First-principles data

Te at the Ga position in zinc-blende gallium nitride in #216 (1 in 16) was studied in DD-r2SCANH (remark: doubtful), where its net spin magnetisation per cell equals 0.000 Bohr magnetons and its largest atomic spin magnetic moment equals 0.000 Bohr magnetons. Cl at the O position (4-fold site) in FeRbS₂O₈ in #147 (1 in 24) was studied in PBEsol+DMFT (remark: not the ground state), where its largest persistent d-electron local moment in the paramagnet equals 4.756 Bohr magnetons and its max. d-shell μ_inst equals 4.779 Bohr magnetons. Within r²SCAN, a (110) film of ZrTiCoPd (about 8 Å thick (on the ordered crystal's own axes), with Ni for the outermost Co) is found to have a work function φ of 3.80 eV. the YMg₅Ba₄ (110) surface in #123 (11.6 Å film) was studied in r²SCAN, where its mean nearest-neighbour distance equals 3.471 angstrom, its extent of the slab's atomic coordinates along the surface normal equals 9.703 angstrom and its closest atom–atom distance equals 3.116 angstrom.